LC-ωPBE predicts that MnGa2S2Se2 (P1, triclinic) has a Debye temperature derived from elastic moduli of 279.9 K.

PET-OMat-S (machine-learned potential) predicts that PdCu2Si (Amm2, orthorhombic) has a Debye temperature derived from elastic moduli of 340.4 K.

PET-OMat-S (machine-learned potential) predicts that Zr5Tl (P-62m, hexagonal) has a Debye temperature derived from elastic moduli of 271.1 K.

LDA gives WRh2Al (P4/mmm, tetragonal) a Debye temperature derived from elastic moduli of 481.6 K.

r²SCAN gives ordered Mg0.6Hg0.4S (I-4m2, tetragonal) a Debye temperature derived from elastic moduli of 236.5 K.

AM05 predicts that Sn2BO3Br (P321, trigonal) has a Debye temperature derived from elastic moduli of 224.6 K.

r²SCAN predicts that Ba3HfZr2Sb6 (C2/m) has a Debye temperature derived from elastic moduli of 221.4 K.

PBEsol gives Sn3PtS7Te (R3m, rhombohedral) a Debye temperature derived from elastic moduli of 250.2 K.